Simulation summary

1. Sn7Ni2Ca3 (space group Cmmm, orthorhombic): r²SCAN+rVV10 compression modulus 64 GPa
2. zinc silicon nitride (space group Pmc2_1, orthorhombic): r2SCAN magnetic moment per atom 0.00 Bohr magnetons per atom
3. ilmenite-type potassium metaantimonate: r²SCANh heat of formation -1.77 eV/atom
4. calcium iodide (space group P-3m1, trigonal): phonons at Γ and the response to a field (r²SCAN+rVV10) static dielectric constant εs (AMSET input) 5.6, effective polar-optical-phonon (POP) energy 27 meV